Computed values

Calculations on WAs2 [C2/m] (-1.2% biaxial strain in the (100) plane) with r2SCAN yield a density of states N(E) averaged over approximately EF ± 0.2 eV of 0.368 states/eV per atom, a strain energy per atom of 4.708 meV atom⁻¹ and an average of the two in-plane principal stresses (tension taken as positive) of -3.684 GPa.
Calculations on As2CeCo [P4/nmm, no. 129] (on the lattice of CePdAs2) with PBEsol (remark: doubtful: the average over energy may be far from the value at the Fermi level itself, and can even change the other way) yield a density of states N(E) averaged over approximately EF ± 0.2 eV of 1.224 states/eV per atom.